DFT results

tetragonal CaSrO₂ [I4₁/amd], Sr vacancy (VSr)
functional: r2SCAN with HSE06 band edges
transition level above valence band (-1/-2): 1.48 eV
transition level below conduction band (-1/-2): 3.54 eV

monoclinic NbSeCl₃ [P2/c], Cl-site S (SCl), 4g site at (0.25, 0.05, 0.8)
functional: DFT-HSE06
transition level above valence band (0/-1): 0.91 eV
transition level below conduction band (0/-1): 0.90 eV

tetragonal AcSF [P4/nmm], Ac-site Zr (ZrAc)
functional: r2SCAN with HSE06 band edges
remark: further charges may be stable
transition level above valence band (+1/0): 2.35 eV
transition level below conduction band (+1/0): 0.56 eV

fischesserite AuAg₃Se₂, H in an interstitial position (Hᵢ)
functional: r2SCAN with HSE06 band edges
transition level above valence band (+1/0): 0.88 eV
transition level below conduction band (+1/0): 0.01 eV

M-YTaO4 [C2/c], Y on Ta's site
functional: r2SCAN with HSE06 band edges
remark: further charges may be stable
transition level above valence band (-1/-2): 1.60 eV
transition level below conduction band (-1/-2): 4.12 eV

ZnO, Ag–vacancy defect pair (AgZn–VZn)
functional: DFT-HSE06
transition level above valence band (+1/0): 0.20 eV
transition level below conduction band (+1/0): 2.33 eV
transition level above valence band (0/-1): 0.71 eV
transition level below conduction band (0/-1): 1.82 eV
transition level above valence band (-1/-2): 1.21 eV
transition level below conduction band (-1/-2): 1.32 eV

chalcopyrite MgSiAs₂, Si interstitial (Siᵢ)
functional: DFT-HSE06
remark: further charges may be stable
transition level above valence band (+2/0): 0.62 eV
transition level below conduction band (+2/0): 1.18 eV

Si, S–N defect pair (S_Si–Nᵢ)
functional: DFT-r2SCAN
transition level above valence band (+1/0): 0.75 eV

tetragonal BiAg₃O₃ [I4₁], Bi antisite on the Ag site (BiAg), Wyckoff site 8b, x = 0.03, y = 0.59, z = 0.12
functional: DFT-HSE06
remark: further charges may be stable
transition level above valence band (+2/0): 1.71 eV
transition level below conduction band (+2/0): 0.90 eV
transition level above valence band (0/-2): 1.79 eV
transition level below conduction band (0/-2): 0.83 eV

orthorhombic HfInCuS₄ [Imma], S vacancy (VS), Wyckoff site 8i, x = 0.25, y = 0.25, z = 0.01
functional: DFT-HSE06
remark: further charges may be stable
transition level above valence band (+2/0): 1.15 eV
transition level below conduction band (+2/0): 0.14 eV

orthorhombic BaSi2 [Pnma], N on Si's site, site 4c at 0.2 0.25 0.47
functional: r2SCAN with HSE06 band edges
remark: further charges may be stable
transition level above valence band (+1/-1): 1.12 eV
transition level below conduction band (+1/-1): 0.16 eV

cubic TiZrBa₂O₆ [Fm3̄m], Ti vacancy (VTi)
functional: r2SCAN with HSE06 band edges
remark: further charges may be stable
transition level above valence band (+1/0): 1.15 eV
transition level below conduction band (+1/0): 2.72 eV
transition level above valence band (0/-4): 1.24 eV
transition level below conduction band (0/-4): 2.62 eV

monoclinic Pb₄O₈BP [P2₁/c], Pb vacancy (VPb), Wyckoff position 4e at (0.27, 0.51, 0.77)
functional: r2SCAN with HSE06 band edges
remark: further charges may be stable
transition level above valence band (0/-2): 0.94 eV
transition level below conduction band (0/-2): 2.98 eV
transition level above valence band (-2/-3): 3.69 eV
transition level below conduction band (-2/-3): 0.22 eV

monoclinic Al₂Ag₂TeSe₃ [C2], Se antisite on the Al site (SeAl)
functional: DFT-HSE06
transition level above valence band (+1/0): 0.61 eV
transition level below conduction band (+1/0): 1.58 eV
transition level above valence band (0/-1): 0.86 eV
transition level below conduction band (0/-1): 1.34 eV
transition level above valence band (-1/-3): 2.05 eV
transition level below conduction band (-1/-3): 0.15 eV

monoclinic CdSO₄·H₂O [P2₁/c], H interstitial (Hᵢ)
functional: DFT-HSE06
transition level above valence band (+1/-1): 4.37 eV
transition level below conduction band (+1/-1): 1.26 eV

rhombohedral ScBiO₃ [R3c], Bi-site Sn (SnBi)
functional: r2SCAN with HSE06 band edges
transition level above valence band (+1/-1): 2.49 eV
transition level below conduction band (+1/-1): 1.80 eV